First-principles data

amorphous InGaZnO4 (cooled at 270 K/ps), In atom (bonded to 5 O at 2.05 to 2.22 Å), defect-free, quenched sample 2 / LAK on r2SCAN geometries (remark: such values missed their lab check, which had only other elements; a learned potential made the glass; the sign means little, as η is near 1) / ¹¹⁵In quadrupole coupling C_Q (eQV_zz/h): 234 MHz